First-principles data

ZrTiSi4 (space group Amm2); GGA-PBE; cell parameter a 3.630 angstrom; unit-cell edge length b 3.625 angstrom; unit cell dimension c 14.23 angstrom
indium gallium selenide (InGa2Se3) (space group P3m1), S_{Se} (site 4 of 6), 1 in every 18 substituted; PBE+D3(BJ); cell parameter a 3.847 angstrom; unit cell dimension c 24.14 angstrom; average distance from the impurity site to the 3 nearest atoms 2.389 angstrom; volumetric strain based on volume per atom -0.655 %
Li-Mg compound Li5Mg (space group P-62m); GGA-PBEsol; cell parameter a 5.283 angstrom; unit cell dimension c 5.015 angstrom; density ρ 0.808 g/cm3; mean nearest-neighbour distance 3.048 angstrom; shortest interatomic distance 3.046 angstrom
GeSiN2O (space group Cm); GGA-PBE; cell parameter a 5.678 angstrom; unit-cell edge length b 9.171 angstrom; unit cell dimension c 5.037 angstrom
Th-Ni compound ThNi2 (space group Fd-3m), Au_{Ni}, 1 in every 16 substituted; r²SCAN; cell parameter a 7.339 angstrom; average distance from the impurity site to the 6 nearest atoms 2.649 angstrom; volumetric strain based on volume per atom 2.332 %
Ca3Ag3PAs2 (space group P3); GGA-PBEsol; cell parameter a 7.037 angstrom; unit cell dimension c 4.218 angstrom
In4Se3S (space group P3m1), As_{S}, 1 in every 4 substituted; PBE+D3(BJ); cell parameter a 4.024 angstrom; unit cell dimension c 16.52 angstrom; average distance from the impurity site to the 3 nearest atoms 2.610 angstrom; volumetric strain based on volume per atom 0.312 %
Ni3TeO6 (space group R3), Te-site vanadium, 1 in every 4 substituted; GGA-PBEsol; cell parameter a 5.013 angstrom; unit cell dimension c 13.70 angstrom; average distance from the impurity site to the 6 nearest atoms 1.931 angstrom; volumetric strain based on volume per atom -2.517 %
hafnium selenide (HfSe2), sheet, in-plane strain εxx = εyy = -0.8%; GGA-PBEsol; cell parameter a 3.678 angstrom; vertical distance between the top and bottom atoms 3.177 angstrom
MoN (space group P63/mmc), Mn substituting for Mo (site 1 of 2), under -0.8% of biaxial strain in the (0001) plane, 1 in 16; GGA-PBEsol; cell parameter a 2.809 angstrom; unit cell dimension c 11.31 angstrom; average distance from the impurity site to the 6 nearest atoms 2.133 angstrom; volumetric strain based on volume per atom -0.383 %
SnSiC2 (space group P3m1), B_{Si} (site 2 of 2), 12.5% B substitution; GGA-PBE; cell parameter a 3.316 angstrom; unit cell dimension c 11.01 angstrom; average distance from the impurity site to the 4 nearest atoms 1.862 angstrom; volumetric strain based on volume per atom -2.031 %
niobium titanium nitride (NbTiN2) (space group P3m1), C_{N} (next to 1 Nb and 3 Ti), 12.5% C substitution; GGA-PBEsol; cell parameter a 3.216 angstrom; unit cell dimension c 5.578 angstrom; average distance from the impurity site to the 4 nearest atoms 2.027 angstrom; volumetric strain based on volume per atom 1.359 %
lead mercury sulfide (PbHgS2) (space group R3m), Au_{Hg}, 1 in every 7 substituted; rev-vdW-DF2; cell parameter a 4.064 angstrom; unit cell dimension c 22.55 angstrom; average distance from the impurity site to the 4 nearest atoms 2.509 angstrom; volumetric strain based on volume per atom -1.159 %
hafnium tantalum titanium oxide (HfTaTi2O8) (space group Cmm2); GGA-PBEsol; cell parameter a 6.621 angstrom; unit-cell edge length b 6.697 angstrom; unit cell dimension c 6.101 angstrom; density ρ 7.159 g/cm3; mean nearest-neighbour distance 1.977 angstrom; mean Ta–neighbor distance (6 nearest neighbors) 1.992 angstrom
ZrSnS2Se2 (space group P3m1), As_{S} (site 1 of 2), 12.5% As substitution; PBE+D3(BJ); cell parameter a 3.719 angstrom; unit cell dimension c 11.79 angstrom; average distance from the impurity site to the 3 nearest atoms 2.687 angstrom; volumetric strain based on volume per atom -0.574 %
B20 CoSi (space group P213), Pd substituting for Co, 1 in 16; GGA-PBEsol; cell parameter a 4.425 angstrom; average distance from the impurity site to the 13 nearest atoms 2.585 angstrom; volumetric strain based on volume per atom 1.811 %
Sn2Si2SO7 (space group Cm); r²SCAN; cell parameter a 9.094 angstrom; unit-cell edge length b 6.644 angstrom; unit cell dimension c 6.152 angstrom; density ρ 4.746 g/cm3; mean nearest-neighbour distance 1.731 angstrom; mean Sn–neighbor distance (7 nearest neighbors) 2.238 angstrom
potassium niobium fluoride (KNbF6) (space group P42/mcm); GGA-PBE; cell parameter a 5.338 angstrom; unit cell dimension c 10.02 angstrom
hafnium zirconium titanium nitride (Hf2ZrTi2N5) (space group I4/mmm), O_{N} (next to 4 Hf, 1 Ti and 1 Zr), 4% O substitution; GGA-PBE; cell parameter a 3.153 angstrom; unit cell dimension c 22.27 angstrom; average distance from the impurity site to the 6 nearest atoms 2.315 angstrom; volumetric strain based on volume per atom 0.101 %
bcc Au, Cd_{Au}, 1 in every 32 substituted; GGA-PBE; cell parameter a 3.308 angstrom; average distance from the impurity site to the 8 nearest atoms 2.884 angstrom; volumetric strain based on volume per atom 0.459 %
LaRhSi3 (space group I4mm), Sb substituting for Si (5-fold site), 1 in 15; GGA-PBEsol; cell parameter a 4.287 angstrom; unit cell dimension c 9.826 angstrom; average distance from the impurity site to the 5 nearest atoms 2.742 angstrom; volumetric strain based on volume per atom 2.623 %
Li2SrGeS4 (space group I-42m), Ga_{Ge}, +0.8% biaxial strain in the (001) plane, 1/4 doping; LDA; cell parameter a 6.505 angstrom; unit cell dimension c 7.468 angstrom; volumetric strain based on volume per atom -0.567 %
hafnium zirconium titanium nitride (HfZr2TiN4) (space group R3m); GGA-PBE; cell parameter a 3.189 angstrom; unit cell dimension c 31.12 angstrom
GaAl7P8 (space group Pm), As substituting for P (site 4 of 6), 1 in 16; r²SCAN; cell parameter a 6.367 angstrom; unit-cell edge length b 7.744 angstrom; unit cell dimension c 6.706 angstrom; average distance from the impurity site to the 4 nearest atoms 2.437 angstrom; volumetric strain based on volume per atom 0.667 %